First-principles data

At the LAK on r²SCAN geometries level, an O atom (bonded to 2 In, 1 Ga and 1 Zn; 3.87 Å from the defect) at an O vacancy holding one H (charge +1; as H on metal; the missing O was bonded to 1 In, 1 Ga and 1 Zn; nearest metals Ga at 1.8 Å, Zn at 2.1 Å, In at 2.4 Å, Zn at 3.0 Å and Ga at 3.5 Å) in non-crystalline InGaZnO₄ (remark: such values missed their lab check; a learned potential made the glass; includes a lasting rearrangement of the glass) shows a C_Q(¹⁷O) of -2.29 MHz.

According to harmonic transition-state theory on r²SCAN+rVV10//rev-vdW-DF2, the reaction cyclo[CCHCHCHCHCHCHCH]* → CHCHCHCHCCHCHCH* on Al-terminated θ-CuAl2(001) (remark: the same calculation in rev-vdW-DF2 missed its lab check on barriers; the surface itself rearranges) has a log₁₀ of the forward rate constant kf (s⁻¹) at 200 °C of 0.8, a log₁₀ of the forward rate constant kf (s⁻¹) at 300 °C of 2.8, a log₁₀ of the forward rate constant kf (s⁻¹) at 400 °C of 4.3 and a log10 kb(300 °C) in s⁻¹, backward reaction of -3.2.

According to r²SCAN + Boltzmann transport, tetragonal V₃B₂ [P4/mbm] (remark: this method missed its lab check) has a phonon-limited electron mean free path at 295 K along the a axis, calculated as ρλ divided by the phonon-limited resistivity of 14.2 nm, an electron mean free path λ along c at 295 K, from the ρλ product and the phonon-limited resistivity of 14.7 nm, a current-weighted electron mean free path along the a axis at 295 K of 15.8 nm and a current-weighted electron mean free path along the c axis at 295 K of 15.9 nm.

According to r²SCAN+rVV10, the reaction O-H* + PH3 → O-PH2* + H2 on a-Al₂O₃ (7.2 OH/nm²) (1.11 nm² cell) (remark: this method missed its lab check on barriers; one patch of a glass that a learned potential made; other bonds change too; the slab has a lower form) has a transition-state level, with the zero of energy at the separated reactants of 1.89 eV.

According to ωB97M-V//ωB97X-D3(BJ), SnFI₃⁺ → I⁺ + SnFI₂ in the gas phase (remark: not checked against measurements) has an energy of dissociation at 0 K of 2.99 eV.

At the r²SCAN+rVV10 level, a surface Si atom (bonded to Cl and 2 Si, and to C of the adsorbate; 1.8 Å below the adsorbate-free surface's top heavy atom; one of 2 alike) beside reacted C2H4 (inserted into a surface Si-Si bond) on Cl/Si(100)-(2×1) (1 ML, one Cl per dimer atom) (coverage 0.85 per nm²) (remark: other products may be lower) shows an interatomic distance between bonded Si and Cl atoms of 2.06 angstrom, a shortest Si–Si bond length of 2.33 angstrom, a longest Si–Si bond of 2.37 angstrom and a Si–C(ads) bond length of 1.87 angstrom.

At the rev-vdW-DF2 level, an antiparallel bilayer of MgCl2 on H-MoTe2 in AbA CbA stacking (sites lettered from the bottom, anions in capitals, strained to a common lattice) (remark: not checked against measurements) shows a dipole potential step (upper vacuum relative to lower vacuum) of 189.1 mV, a rigid-layer shear mode frequency of 14.2 cm⁻¹ and a rigid-layer compressional mode frequency of 33.0 cm⁻¹.

At the PBEsol + Boltzmann transport with a constant relaxation time level, orthorhombic Ta₃S₂ [Aem2] (r2SCAN structure, axes c < a < b) (remark: the same calculation in r2SCAN missed its lab check on Hall coefficients for a constant mean free path; its Fermi surface is small, so slight doping could change this greatly; so anisotropic that a polycrystal's value can lie far from the mean) shows an ordinary RH at 295 K (H ∥ a, low-field limit, negative if electron-like) of 114 ×10⁻¹⁰ m³/C, an ordinary low-field Hall coefficient RH for B ∥ b at 295 K (negative for electrons) of -55.2 ×10⁻¹⁰ m³/C, a weak-field ordinary Hall constant at 295 K for a c-axis field (positive if hole-like) of -217 ×10⁻¹⁰ m³/C and a directionally averaged low-field Hall coefficient R0 at T = 295 K of -52.6 ×10⁻¹⁰ m³/C.

According to r²SCAN+rVV10, the reaction O(surface) + Br2(g) → 2 Br(surface) + 1/2 O2(g) on initially bare wurtzite ZnO(10-10), after replacing 3.0 O per nm² by 2 Br each (1.34 nm² cell) (remark: not checked against measurements; a rebuilt layer, which a real surface needn't reach) has an avg. reaction energy, zero to current coverage of -1.36 eV.

At the r2SCAN meta-GGA level, orthorhombic In₇SrK₂ [Cmcm] (r2SCAN structure, axes a < b < c) shows a ballistic conductance per unit area across the (111) plane of 0.195 ×10¹⁵ S/m².

At the CCSD(T)//ωB97X-D3(BJ) level, the gas-phase dissociative ionization e⁻ + HMe-amd → CH3NHC(CH3)NCH2⁺ + H + 2 e⁻ (parent molecule: N,N'-dimethylacetamidine) shows a 0 K thermochemical limit for the reaction of 9.34 eV.

According to B2GP-PLYP-D3(BJ)//ωB97X-D3(BJ), gaseous Cu(acac)(CO) (name: (acetylacetonato)(carbonyl)copper) (remark: not checked against measurements; the ion is at best metastable) has an adiabatic EA of -0.24 eV and a VDE of the anion of 0.21 eV.

According to r²SCAN with semicore states, a Ga atom (bonded to 6 O at 1.90 to 2.09 Å) (the lower in coupling of 2 such) in non-crystalline Ga₂O₃ (defect-free, quenched sample 1) (remark: such values missed their lab check; a learned potential made the glass) has a C_Q (e²qQ/h) of ⁷¹Ga of 8.2 MHz.

According to transition-state theory on r²SCAN+rVV10, the reaction [C6H6N]* + Hf(MeCp)2Me(OMe) → Me* + [C6H6N]Hf(MeCp)2(OMe) (Hf(MeCp)2Me(OMe) = methoxo(methyl)bis(methylcyclopentadienyl)hafnium) at a full inhibitor layer of aniline (bound by aniline → C6H6N* + ½ H2; 5.4 per nm²), less one molecule per cell, on clean (111) facet of Cu (1.48 nm² cell, gas at 10 Pa) (remark: not checked against measurements; a higher saddle may lie on the way; a surface atom is drawn up, over an unknown barrier; an inhibitor lifts off the surface, over an unknown barrier; from a constrained structure, not a true saddle; the separated products may be too high; with estimated vibrations) has a log10 of the net rate per site in s⁻¹ at 150 °C, ignoring competing reactions of -20.0, a log10 of the net rate per site in s⁻¹ at 250 °C, ignoring competing reactions of -16.6 and a log10 of the net rate per site in s⁻¹ at 350 °C, ignoring competing reactions of -14.5.

At the ωB97X-D3(BJ) level, gaseous ZnCl⁺ (singlet, cation of: zinc monochloride) shows a d(Zn–Cl) of 2.049 angstrom.

According to RPBE on r²SCAN geometries, one impact of a neutral 35 eV Ar atom on Ru(0001) without adsorbates (incident along the normal, aimed at a point 0.1 Å from the middle of the widest gap between the top atoms, on a line that passes 1.46 Å from Ru at the top and 1.58 Å from Ru at the top, slab at 0 K, at the moment of the greatest force on the projectile) (remark: not checked against measurements; one trajectory, not a mean) has a potential energy referenced to the undisturbed surface and a distant projectile of 19.59 eV.

According to PBEsol at r²SCAN's lattice, Al on Si's site next to interstitial H in 4H-SiC [P63mc] (4H polytype, charge 0, Cs symmetry) has a H–C bond length at the defect of 1.126 angstrom and an Al–H bond length at the defect of 1.725 angstrom.

According to HSE06-D3(BJ)//r²SCAN+rVV10, the reaction C-H* + RuO4 → C-(RuO4·H)* on amorphous SiO₂ with Si-bound CH₃ groups at an areal density of 4.1 nm⁻² (1.45 nm² cell) (remark: r2SCAN+rVV10 missed its lab check on barriers; may include the release of crowding strain; one patch of a glass that a learned potential made; the slab may have a lower form) has a transition-state level, with the zero of energy at the separated reactants of 0.66 eV.

At the optB88-vdW//rev-vdW-DF2 level, the reaction CH3NH* → CH3* + NH* on Si-terminated tetragonal WSi2(112) (remark: the same calculation in rev-vdW-DF2 missed its lab check; the surface itself rearranges) shows a reaction barrier measured from the adsorbed reactant of 2.36 eV.

At the r²SCAN+rVV10 level, a shorted capacitor of polar (Pca21) Hf0.5Zr0.5O2 (001) between W(110) electrodes (8 cation planes thick, ordered alloy, bcc W strained to fit the film, abrupt single-domain model, polarization counted from cubic fluorite, with 1/2 O removed and 1/2 N added for each outermost cation at its top interface, polarized toward the top interface) (remark: not checked against measurements) shows an out-of-plane zero-field polarization of the structure at the film center, relative to cubic fluorite of 52.2 μC cm⁻², an electric flux density D at mid-thickness of the film of 51.5 μC cm⁻², an out-of-plane lattice strain in the center of the film relative to bulk under the same in-plane strain of 0.0 % and a mean bulk cation–anion polar displacement along the out-of-plane direction of 0.29 angstrom.

According to r²SCAN+rVV10, a surface Ir atom (bonded to H and 9 Ir; 1.2 Å below the adsorbate-free surface's top heavy atom; one of 2 alike) beside intact adsorbed SiMe2(NMe2)2 on Ir(111) with a quarter monolayer of O adsorbed at fcc hollows in a (2×2) pattern (coverage 0.98 per nm²) has an interatomic distance between bonded Ir and H atoms of 1.87 angstrom, a shortest Ir–Ir bond length of 2.70 angstrom and a longest Ir–Ir bond of 2.72 angstrom.

According to ωB97M-V//ωB97X-D3(BJ), the reaction of RhH(CO)₄ with Si₂H₆ to form Rh(SiH₃)(CO)₄ and SiH₄ in the gas phase (remark: not checked against measurements) has an enthalpy change of the reaction at 298 K of -45.2 kJ/mol, a Gibbs free energy of the products relative to the reactants at 100 °C and 1 bar of -37.6 kJ/mol, a Gibbs free energy of the products relative to the reactants at 200 °C and 1 bar of -34.9 kJ/mol, a Gibbs free energy of the products relative to the reactants at 300 °C and 1 bar of -32.1 kJ/mol and a Gibbs free energy of the products relative to the reactants at 400 °C and 1 bar of -29.0 kJ/mol.

According to RPBE on rescaled r²SCAN geometries, a freestanding 5.07 nm (111) film of cubic Al [Fm3̄m] (22 atomic layers) has a N(EF) of 0.415 states/(eV atom).

According to PBEsol on rescaled r²SCAN geometries, a freestanding 1.75 nm (0001) film of hexagonal MoP [P6̄m2] (11 atomic layers, both faces Mo-terminated, with 5.5 H atoms/nm² adsorbed in an ordered layer on the top face, 300 K, current along [1-100]) (remark: not checked against measurements) has a ballistic electrical conductance per unit transverse length of 13.6 G₀/nm, a specific ballistic conductance Gb/A of 0.605 ×10¹⁵ S/m², a ballistic conductance per unit area normalised by its bulk value of 0.976, a conductivity ratio σ/σ_bulk assuming equal, constant relaxation times of 0.594 and a G_bal/G_bal,clean along the same crystal direction of 0.956.

According to DFT-LDA, polar orthorhombic (Pca21) HfO2 with uncompensated vacancies on 6.25% of the O sites (stress-free, Hf32O60 cell, uniform polarization reversal with the polar and spacer layers swapping roles) (remark: the same calculation in r2SCAN+rVV10 missed its lab check; real films switch at far lower fields) has an intrinsic coercive field for forward switching, from the steepest slope of the energy path of 18.0 MV/cm and an intrinsic coercive field from the maximum slope of the switching path, backward of 12.0 MV/cm.

At the PBE0-D3(BJ) level, the gas-phase reaction Co(MeCp)(CO)2 → Co(MeCp)(CO) + CO (remark: this method missed its lab check) shows a bond-breaking enthalpy at 298 K of 139.4 kJ/mol and a reaction entropy at 298 K and 1 bar of 171 J/(mol K).

At the HSE06 on r²SCAN+rVV10 geometries level, Ca-Si co-doped wurtzite GaN with 16.7% Ca and 16.7% Si on the cation sites ((0001) film at -2% biaxial strain, one quasi-random Ga32Ca8Si8N48 cell) (remark: this method missed its lab check) shows a calculated electronic band gap (counting any defect levels) of 2.74 eV.

According to r²SCAN-D4//ωB97X-D3(BJ), the gas-phase ion-pair formation e⁻ + MoCp2Me2 → MoCp2Me⁺ + CH3⁻ + e⁻ (remark: not checked against measurements; a ground state's spin is unsure) has a 0 K thermochemical limit for the reaction of 7.59 eV.

According to RPBE, Si on Al's site in CuAl [C2/m] (the 4i Al site whose nearest neighbor is Cu at 2.50 Å, cell with β = 125°) (remark: not checked against measurements) has a formation energy above that of the most favorable Si site, at the Cu-rich extreme where the formation energy of a native defect falls to zero of 0.12 eV, a formation energy above that of the most favorable Si site, at the Al-rich extreme where the formation energy of a native defect falls to zero of 0.29 eV and a defect formation energy relative to the lowest-energy Si site, with chemical potentials halfway between their extremes of 0.12 eV.

At the RPBE on rescaled rev-vdW-DF2 geometries level, Cl_Si in CoSi₂(110) (Co/Si-terminated, site depth 1.9 Å) (remark: the same calculation in rev-vdW-DF2 missed its lab check on pure metals) shows a substitution energy of Cl for Si (Cl referenced to gas-phase HCl minus ½ H₂, Si to solid Si) of 4.00 eV and a ΔE_seg (this site minus the equivalent site at 3.8 Å depth) of 0.35 eV.

According to HISS, one added water molecule (whole or as two hydroxyls) in amorphous In-Ga-Zn oxide (In:Ga:Zn = 1:1:2) (at a site beside a void where it rests at charge 0 as two hydroxyls, with O bonded to Ga at 1.87 Å, Zn at 2.03 Å, and O bonded to Zn at 2.04 Å, Zn at 2.19 Å, In at 2.19 Å) (remark: a learned potential made the glass; not checked against measurements, and a related check on crystals missed; one site in one model; includes a lasting rearrangement of the glass) has an energy change on splitting the molecule into two hydroxyl groups of -0.49 eV.

At the ωB97M-V//ωB97X-D3(BJ) level, gaseous CrCl3 (name: chromium trichloride) (remark: not checked against measurements) shows an EA_vert of 3.11 eV, an adiabatic EA of 3.85 eV and a VDE of the anion of 4.50 eV.